Computed values

At the DFT (PBEsol) level, PtGe2 (space group #139) shows an enthalpy of formation of -0.02 eV atom⁻¹. At the DFT (LDA) level, RbNiF3 (space group #221) shows an enthalpy of formation of -2.31 eV atom⁻¹. At the DFT (PBE) level, LiCrAsI (space group #156) shows an enthalpy of formation of -0.43 eV atom⁻¹. According to DFT (PBE), Pb2HfNbO6 (space group #123) (remark: doubtful: it includes the strain energy of another functional's geometry) has an enthalpy of formation of -2.24 eV atom⁻¹.